First-principles data

When Mn₃FeNi₂ (space group P4/mmm) ((110) biaxial strain, ε = -3%) is calculated with PBEsol, the lowest zone-centre optic mode frequency (negative when imaginary) is 141.7 cm-1.

We ran HSE06 on Zr2VAl3 (space group R-3m) and found that its lowest zone-centre optic mode frequency (negative when imaginary) is 137.7 cm-1.